| compound | case | theory | remark | result |
|---|---|---|---|---|
| Sc substituting for Hf near the a-HfO2/a-SiO2 interface | 7-coordinated site (all O) in amorphous HfO2, 0.0 Å away from interface 2 | HSE06 hybrid DFT | one site in one model; a metastable level; the glass itself may hold the carrier; this method missed its lab check | transition level above valence band of amorphous HfO2 (0/-1) 0.57 eV; transition level below conduction band of amorphous HfO2 (0/-1) 4.98 eV; transition level above valence band of amorphous SiO2 (0/-1) 1.04 eV; transition level below conduction band of amorphous SiO2 (0/-1) 6.43 eV |
| O vacancy near the amorphous HfO2/amorphous Al2O3 interface | 3-coordinated site (all Hf) in amorphous HfO2, 1.9 Å away from interface 1 | r2SCAN meta-GGA | one site in one model; the glass itself may hold the carrier; the defect moves or rebonds away from this site; a lower structure may be missing; the same calculation in HSE06 missed its lab check | transition level above valence band of amorphous HfO2 (+2/-2) 3.79 eV |